According to r²SCAN on HSE06 geometries, Sn on Hf's site next to Sn on Hf's site in monoclinic HfO2 (space group P21/c) (charge +1, spin 1/2, about C1 symmetry, nucleus: O with 3 Hf at 2.04 to 2.19 Å, 2.65 Å from the atom with the most spin) (remark: in a test radical the isotropic part was over 25% off the all-electron value) has an isotropic ¹⁷O hyperfine coupling a of -18.4 MHz and an axial ¹⁷O hyperfine coupling b (A∥ = a + 2b) of -17.5 MHz.